1. YCuSnS3 [P21/m]: r²SCAN r2SCAN band gap at 300 K 1.31 eV
2. Co2N [Pnnm]: r²SCAN (remark: without LO-TO splitting) ω_max(Γ) 580 cm-1
3. Ba4AgAuO6 [Cmcm], at 300 K: r²SCAN 3rd-order/2nd-order force ratio in percent for thermal displacements with classical statistics 19, 100 × τ_4ph⁻¹/τ_total⁻¹ for heat-carrying modes 10, wave-like tunneling share of κL in percent 12
4. GaSiO3 [P-31m], at 300 K: r²SCAN 3rd-order/2nd-order force ratio in percent for thermal displacements with classical statistics 11, 100 × τ_4ph⁻¹/τ_total⁻¹ for heat-carrying modes 2, wave-like tunneling share of κL in percent 1
5. LaMgPdGe2 [I-4m2]: r²SCAN room-temperature resistivity 20.0 μΩ-cm
6. Na2ZnS2 [Ibam], evaluated at temperature T = 300 K: r²SCAN phonon thermal conductivity (κph) 1.4 W/m-K, lattice thermal conductivity κl in the absence of isotopic disorder 1.4 W/m-K, lattice thermal conductivity at a grain size of 100 nm 1.1 W/m-K, lattice contribution to the thermal diffusivity 0.75 mm²/s, constant-volume heat capacity 1.86 MJ/(m³ K), heat-capacity-weighted anharmonic phonon linewidth as a percentage of frequency 6.5
7. CaZnSn [P6_3mc], electron transport: r2SCAN+SOC (remark: The undoped crystal's own electrons and holes change the coefficient by 10 μV/K or more up to 10²⁰ per cm³ at 300 K, up to 10²¹ at 600 K and up to 10²¹ at 900 K, and the second set's often at heavier doping and lower temperature too. Those values hang on the overlap, and on giving electrons and holes the same relaxation time. r2SCAN can close a real gap) thermoelectric power at 900 K and a carrier density of 1e+18 cm⁻³ -37 uV/K, thermoelectric power at 900 K and a carrier density of 1e+19 cm⁻³ -38 uV/K, thermoelectric power at 900 K and a carrier density of 1e+20 cm⁻³ -44 uV/K, thermoelectric power at 900 K and a carrier density of 1e+21 cm⁻³ -61 uV/K
8. Li2AgSn2 [I4_1/amd], electron transport: r2SCAN+SOC (remark: The undoped crystal's own electrons and holes change the coefficient by 10 μV/K or more up to 10²¹ per cm³ at 300 K, up to 10²¹ at 600 K and up to 10²¹ at 900 K, and the second set's often at heavier doping and lower temperature too. Those values, of which some even have their sign reversed, hang on the overlap, and on giving electrons and holes the same relaxation time. r2SCAN can close a real gap) thermoelectric power at 600 K and a carrier density of 1e+18 cm⁻³ 10 uV/K, thermoelectric power at 600 K and a carrier density of 1e+19 cm⁻³ 10 uV/K, thermoelectric power at 600 K and a carrier density of 1e+20 cm⁻³ 10 uV/K, thermoelectric power at 600 K and a carrier density of 1e+21 cm⁻³ 10 uV/K